Calculated properties

Within B3LYP-D4/C-PCM, the first transition state in the aqueous oxidation of the Si-Si bond of SiH2(OH)-SiH2SiH3 (a cluster model of silicon) by H2O2 (3 further explicit waters, etchant at 1 mol/L, multistep oxidation; at this point: Si-O forms and H transfer) is found to have a Si-Si distance (bond to the leaving group) of 2.372 Å, a magnitude of the imaginary frequency of 276 cm-1, a Si-O distance (forming bond) of 1.989 Å and an angle between the forming bond and the bond to the leaving group of 85 degrees. An In atom (bonded to 5 O and 1 H; to 6 O without the defect; 1.99 Å from the defect) at an O vacancy holding two H (charge +2; as one H on metal and a hydroxyl; the missing O was bonded to 2 In and 1 Zn; nearest metals In at 2.0 Å, In at 2.1 Å, Zn at 2.3 Å, In at 3.2 Å and Zn at 3.3 Å) in amorphous In-Ga-Zn-O (In:Ga:Zn = 5:1:3) was studied in r2SCAN (remark: such values missed their lab check, which had only other elements; a learned potential made the glass; the sign means little, as η is near 1), where its quadrupole coupling C_Q of ¹¹⁵In equals -105 MHz and its field-gradient asymmetry η equals 0.94.